Calculated properties

Formula  Space group  Functional  Remark  Result
NaLiCrCl6  P312  r2SCAN+U  -  avg. Bader vol. (Na) 9.2 Å³; avg. Bader vol. (Li) 3.5 Å³; avg. Bader vol. (Cr) 8.8 Å³; avg. Bader vol. (Cl) 29.6 Å³
CsUSeS  R3m  r2SCAN+rVV10  -  shortest U–S bond length 2.85 Å; shortest U–Se bond length 2.95 Å; shortest Cs–S bond length 3.48 Å
TbFeC2  Amm2  r2SCAN  -  B0 155 GPa
Nb6C3N  R3  r2SCAN  -  atomic volume 13 Å^3/atom
ScTaFe2  P4/mmm  r2SCAN  -  imaginary part of the interband dielectric function at 3 eV 24; imaginary part of the interband dielectric function at 5 eV 13
Ti2ZnSn  I4/mmm  r2SCAN  -  D(EF) with spin-orbit interaction 0.69 per eV per atom
Y2Ir3Ga  R-3m  r2SCAN  -  B0 175 GPa
ScMnCoP2  I-4m2  r2SCAN  -  ωp 3.80 eV; RMS Fermi velocity 3.74 ×10⁵ m/s; bulk resistivity × electron mean free path 14.6 ×10⁻¹⁶ Ω m²; lowest Drude plasma frequency 3.33 eV; maximum plasma energy ħω_p 4.60 eV; resistivity × MFP along the best axis 11.1 ×10⁻¹⁶ Ω m²
Zr3Zn4In2  C2/m  r2SCAN  -  avg. Bader vol. (Zr) 16.7 Å³; avg. Bader vol. (Zn) 17.7 Å³; avg. Bader vol. (In) 23.6 Å³
KCu(SO4)2  P-1  r2SCAN shifted to the HSE06 gap  -  long-wavelength refractive index 2.09; high-frequency dielectric constant 4.38; n(589 nm) 2.91; zero-frequency electronic birefringence Δn(0) 0.737; 589 nm birefringence 1.989; photon energy hν at the 1 per micron onset of direct absorption 2.15 eV
C12H12CuN2O7S  P-1  r2SCAN+rVV10  -  size of the S NMR quadrupolar coupling CQ 2.49 MHz; highest pure quadrupole resonance frequency of sulfur 1.37 MHz
Sc4FeRu3  I4/mmm  r2SCAN  -  atomic volume 17 Å^3/atom
MgHfBi  P4/nmm  r2SCAN  -  atomic volume 24 Å^3/atom
Er2Ti2O7  Fd-3m  HSE06  4f levels left out  calculated Eg^dir 4.49 eV
Ta3W  Cmmm  r2SCAN  -  shortest Ta–W bond length 2.76 Å; nearest-neighbour spacing d(Ta–Ta) 2.84 Å
Y2MoO3(SeO3)3  P-1  HSE06  -  calculated bandgap 4.2 eV